Simulation summary

PBEsol gives InSbS3 in Pnma an enthalpy of formation of -0.46 eV atom⁻¹.

r²SCAN+rVV10 predicts that BiCuHfS4 in Imma has an enthalpy of formation of -1.03 eV atom⁻¹.

r²SCAN gives AsIn6P3Sb2 in P3m1 an enthalpy of formation of -0.28 eV atom⁻¹.

HSE06 gives CaNiP2Pd in I-4m2 an enthalpy of formation of -0.89 eV atom⁻¹.

r²SCAN gives Y3In2Al in P4/mmm an enthalpy of formation of -0.56 eV atom⁻¹.

LDA predicts that In2Al2NSb3 in P3m1 has an enthalpy of formation of 0.09 eV atom⁻¹.

HSE06 gives GaPtRh2 in Cmmm an enthalpy of formation of -0.48 eV atom⁻¹.

OFR2 predicts that CNVW in Pmn21 (remark: doubtful: it includes the strain energy of another functional's geometry) has an enthalpy of formation of -0.74 eV atom⁻¹.